{"formula": "TiNiS2", "sg": "Imm2, orthorhombic", "case": "(010) surface, 11.2 Å film", "xc": "LDA", "remark": "doubtful: it includes the strain energy of another functional's geometry", "γ_surf [J/m^2]": 1.3}
{"formula": "Te2GeO6", "sg": "P2_1/c, monoclinic", "case": "(010) surface, 6.9 Å film", "xc": "PBEsol", "γ_surf [J/m^2]": 0.5}
{"formula": "InGaZnO4", "sg": "R3m, rhombohedral", "case": "(11-20) surface, 6.6 Å film", "xc": "SevenNet-l3i5+D3(BJ) (machine-learned potential)", "γ_surf [J/m^2]": 1.2}
{"formula": "CrB-type WB", "case": "(001) surface, 10.9 Å film", "xc": "r2SCAN", "remark": "doubtful: it includes the strain energy of another functional's geometry", "γ_surf [J/m^2]": 3.6}
{"formula": "TaNbAsP", "sg": "Imm2, orthorhombic", "case": "(010) surface, 5.1 Å film", "xc": "LDA", "remark": "doubtful: it includes the strain energy of another functional's geometry", "γ_surf [J/m^2]": 3.0}
{"formula": "CaZn2Sb2", "sg": "P-3m1, trigonal", "case": "(11-20) surface, 8.8 Å film", "xc": "PBEsol", "γ_surf [J/m^2]": 0.5}
{"formula": "AuAlGa", "sg": "F-43m, cubic", "case": "(110) surface, 8.5 Å film", "xc": "r2SCAN+D3(BJ)", "remark": "doubtful: it includes the strain energy of another functional's geometry", "γ_surf [J/m^2]": 1.3}
{"formula": "NbW", "sg": "Cmme, orthorhombic", "case": "(010) surface, 9.1 Å film", "xc": "PBEsol", "remark": "doubtful: it includes the strain energy of another functional's geometry", "γ_surf [J/m^2]": 3.1}
{"formula": "VZn3", "sg": "Pm-3m, cubic", "case": "(111) surface, 4.3 Å film", "xc": "PBEsol", "γ_surf [J/m^2]": 1.7}
{"formula": "K", "sg": "Im-3m", "case": "(111) surface, 7.6 Å film", "xc": "PBEsol", "remark": "doubtful: it includes the strain energy of another functional's geometry", "γ_surf [J/m^2]": 0.1, "experiment": "K (bcc, Im-3m): mean surface energy 0.149 J/m²"}
{"formula": "MgZnO2", "sg": "R-3m", "case": "(10-10) surface, 4.3 Å film", "xc": "MACE-MPA-0+D3(BJ) (machine-learned potential)", "γ_surf [J/m^2]": 2.3}
{"formula": "In3Al2P2As3", "sg": "Cm, monoclinic", "case": "(010) surface, 4.1 Å film", "xc": "PBEsol", "γ_surf [J/m^2]": 0.6}
{"formula": "K3P", "sg": "P6_3/mmc, hexagonal", "case": "(0001) surface, 5.1 Å film", "xc": "PET-OMat-S (machine-learned potential)", "γ_surf [J/m^2]": 0.2}
{"formula": "W4Cr", "sg": "R-3m, rhombohedral", "case": "(0001) surface, 13.5 Å film", "xc": "PBE", "γ_surf [J/m^2]": 3.7}
{"formula": "SnSiO4", "sg": "P-42_1m, tetragonal", "case": "(100) surface, 6.7 Å film", "xc": "r2SCAN+rVV10", "remark": "doubtful: it includes the strain energy of another functional's geometry", "γ_surf [J/m^2]": 1.5}
{"formula": "NaCl-type BaS", "case": "(110) surface, 15.7 Å film", "xc": "PBE+D3(BJ)", "remark": "doubtful: it includes the strain energy of another functional's geometry", "γ_surf [J/m^2]": 0.8}
{"formula": "GeSiO4", "sg": "Cmmm", "case": "(010) surface, 12.3 Å film", "xc": "LAK", "remark": "doubtful: it includes the strain energy of another functional's geometry", "γ_surf [J/m^2]": 1.3}
{"formula": "KLiNb2Se4", "sg": "P-3m1, trigonal", "case": "(11-20) surface, 7.0 Å film", "xc": "PBE", "remark": "doubtful: it includes the strain energy of another functional's geometry", "γ_surf [J/m^2]": 0.9}
{"formula": "CdHg2Te3", "sg": "Imm2, orthorhombic", "case": "(010) surface, 13.8 Å film", "xc": "PET-OMat-S (machine-learned potential)", "γ_surf [J/m^2]": 0.1}
{"formula": "tetragonal Fe2As", "case": "(100) surface, 3.7 Å film", "xc": "PBE", "γ_surf [J/m^2]": 1.1}
{"formula": "NbWSi4", "sg": "C2/m, monoclinic", "case": "(100) surface, 12.0 Å film", "xc": "PBE", "remark": "doubtful: it includes the strain energy of another functional's geometry", "γ_surf [J/m^2]": 2.1}
{"formula": "Mo3InSe3", "sg": "P6_3/m, hexagonal", "case": "(0001) surface, 9.0 Å film", "xc": "MACE-MPA-0 (machine-learned potential)", "γ_surf [J/m^2]": 0.7}
{"formula": "MgCrO4", "sg": "I4_1/amd, tetragonal", "case": "(110) surface, 9.4 Å film", "xc": "AM05", "remark": "doubtful: it includes the strain energy of another functional's geometry", "γ_surf [J/m^2]": 0.6}
{"formula": "CaMg2Bi2", "sg": "P-3m1, trigonal", "case": "(0001) surface, 7.6 Å film", "xc": "PBE", "γ_surf [J/m^2]": 0.5}